Simulation summary

a (1 0 0)-oriented Mn4FeGa surface [C2/m] was studied in r2SCAN, where its surface energy equals 1.92 J/m2. Within r2SCAN+rVV10, a (1 0 2)-oriented Ag2BeSnSe4 surface [I-42m] (remark: perhaps lowered by a distortion) is found to have a surface energy of 0.49 J/m2. Within r2SCAN+rVV10, a (0001)-oriented Sr2Mg17 surface [R-3m] is found to have a surface energy of 0.81 J/m2. Within r2SCAN, a (1 0 1)-oriented MgGa2SiN4 surface [I-42m] is found to have a surface energy of 2.61 J/m2. Within r2SCAN, the (001) surface of NdAu2Ge2 [I4/mmm] is found to have a surface energy of 0.71 J/m2. Within r2SCAN, a (0001)-oriented Ag3In2 surface [P-3m1] is found to have a surface energy of 0.89 J/m2. The (010) surface of TaV [Cmmm] was studied in r2SCAN, where its surface energy equals 2.35 J/m2. The (210) surface of TaMn [Pm-3m] (no spin) was studied in PBEsol, where its surface energy equals 3.60 J/m2. a (10-10)-oriented Zr5CuBi3 surface [P6_3/mcm] was studied in r2SCAN+rVV10, where its surface energy equals 1.27 J/m2. Within r2SCAN, a (0 0 1)-oriented LaBi3Te6 surface [P2_1/m] is found to have a surface energy of 0.21 J/m2. Within r2SCAN, a (3 3 1)-oriented MnAuSn surface [F-43m] is found to have a surface energy of 1.01 J/m2. Within r2SCAN+rVV10, a (0 1 0)-oriented Tl3VSe2S2 surface [Fmm2] is found to have a surface energy of 0.27 J/m2. Within r2SCAN+rVV10, a (1 0 3)-oriented MgAl2Se4 surface [I-4] is found to have a surface energy of 0.77 J/m2. Within r2SCAN+rVV10, a (1 1 -1)-oriented AuAl31Bi16Sb16 surface [C2] is found to have a surface energy of 0.65 J/m2. Within r2SCAN, the (110) surface of MnCo6Al5 [Cmmm] is found to have a surface energy of 2.53 J/m2. Within r2SCAN, a (3 1 -1)-oriented Fe2Ge3O8 surface [C2/m] is found to have a surface energy of 0.86 J/m2. Within r2SCAN, the (30-1) surface of Cu2B2Se3S [C2] is found to have a surface energy of 0.40 J/m2. a (1 3 1)-oriented BaScCl5 surface [C2/c] was studied in r2SCAN, where its surface energy equals 0.08 J/m2. a (1 1 2)-oriented Y4TiN5 surface [I4/mmm] was studied in r2SCAN, where its surface energy equals 1.11 J/m2. Within r2SCAN, a (11-20)-oriented La7ScTi8Sb8O48 surface [P312] (remark: perhaps lowered by a distortion) is found to have a surface energy of 2.07 J/m2. a (01-11)-oriented ordered Mg0.2Zn0.8Te surface [P3m1] was studied in r2SCAN+rVV10, where its surface energy equals 0.46 J/m2. Within r2SCAN, a (21-30)-oriented beta-CuSCN surface [P6_3mc] is found to have a surface energy of 0.13 J/m2. Within r2SCAN+rVV10, a (0 1 1)-oriented BaZn2O3 surface [Immm] is found to have a surface energy of 1.02 J/m2. Within r2SCAN, a (0 1 0)-oriented InIrO4 surface [P2/c] is found to have a surface energy of 1.23 J/m2.